Ba2Pd3Zn (Pmm2)
functional: r²SCAN
minimum palladium–zinc bond distance d$_{min}$: 2.49 Å
Pd–Pd nearest-neighbor distance: 2.68 Å
minimum barium–palladium bond distance d$_{min}$: 3.33 Å

manganese thorium selenide MnTh$_{2}$Se$_{5}$ (C2/c)
functional: r2SCAN+rVV10
minimum manganese–selenium bond distance d$_{min}$: 2.65 Å
minimum thorium–selenium bond distance d$_{min}$: 2.89 Å

In$_{3}$O$_{3}$N (R$\bar{3}$m)
functional: r²SCAN
minimum indium–nitrogen bond distance d$_{min}$: 2.10 Å
minimum indium–oxygen bond distance d$_{min}$: 2.12 Å

RbPaSe$_{2}$Cl (P2$_{1}$/m)
functional: r2SCAN+rVV10
minimum protactinium–chlorine bond distance d$_{min}$: 2.64 Å
minimum protactinium–selenium bond distance d$_{min}$: 2.81 Å
minimum rubidium–chlorine bond distance d$_{min}$: 3.23 Å

copper rhenium chloride Cu$_{2}$ReCl$_{6}$ (R$\bar{3}$)
functional: r2SCAN+rVV10
minimum copper–chlorine bond distance d$_{min}$: 2.22 Å
minimum rhenium–chlorine bond distance d$_{min}$: 2.37 Å

PrIrGe (Pnma)
functional: r²SCAN
minimum iridium–germanium bond distance d$_{min}$: 2.51 Å
minimum praseodymium–iridium bond distance d$_{min}$: 3.04 Å

Fr$_{2}$NaAt (P4/mmm)
functional: r2SCAN+rVV10
minimum francium–astatine bond distance d$_{min}$: 4.10 Å
minimum francium–sodium bond distance d$_{min}$: 4.56 Å

Y-Mg-Co compound YMgCo (P$\bar{6}$2m)
functional: r²SCAN
minimum magnesium–cobalt bond distance d$_{min}$: 2.65 Å
minimum yttrium–cobalt bond distance d$_{min}$: 2.97 Å

Rh2Ir7 (P-31m)
functional: r²SCAN
Ir–Ir nearest-neighbor distance: 2.70 Å
minimum rhodium–iridium bond distance d$_{min}$: 2.71 Å

thallium manganese vanadium fluoride Tl$_{2}$MnVF$_{6}$ (Fm$\bar{3}$m)
functional: r2SCAN+U
minimum vanadium–fluorine bond distance d$_{min}$: 2.09 Å
minimum manganese–fluorine bond distance d$_{min}$: 2.12 Å
minimum thallium–fluorine bond distance d$_{min}$: 2.98 Å

lithium silver copper chloride LiAgCuCl$_{4}$ (Imma)
functional: r2SCAN+U
minimum copper–chlorine bond distance d$_{min}$: 2.27 Å
minimum lithium–chlorine bond distance d$_{min}$: 2.52 Å
minimum silver–chlorine bond distance d$_{min}$: 2.54 Å

thallium neptunium sulfide Tl$_{8}$NpS$_{6}$ (R$\bar{3}$)
functional: r2SCAN+rVV10
minimum neptunium–sulfur bond distance d$_{min}$: 2.72 Å
minimum thallium–sulfur bond distance d$_{min}$: 2.82 Å

rubidium dysprosium bismuth selenide Rb$_{2}$DyBiSe$_{4}$ (P2/m)
functional: r2SCAN+rVV10
minimum dysprosium–selenium bond distance d$_{min}$: 2.88 Å
minimum bismuth–selenium bond distance d$_{min}$: 2.95 Å
minimum rubidium–selenium bond distance d$_{min}$: 3.38 Å

Ba5V5O14 (P1)
functional: r2SCAN+U
minimum vanadium–oxygen bond distance d$_{min}$: 1.70 Å
minimum barium–oxygen bond distance d$_{min}$: 2.64 Å

KCrSeS (R3m)
functional: r²SCAN
minimum chromium–sulfur bond distance d$_{min}$: 2.48 Å
minimum chromium–selenium bond distance d$_{min}$: 2.56 Å
minimum potassium–sulfur bond distance d$_{min}$: 3.10 Å

NH4VBP2O8(OH) (P21/c)
functional: r2SCAN+U
minimum hydrogen–oxygen bond distance d$_{min}$: 0.97 Å
minimum nitrogen–hydrogen bond distance d$_{min}$: 1.02 Å
minimum boron–oxygen bond distance d$_{min}$: 1.46 Å
minimum phosphorus–oxygen bond distance d$_{min}$: 1.51 Å
minimum vanadium–oxygen bond distance d$_{min}$: 1.95 Å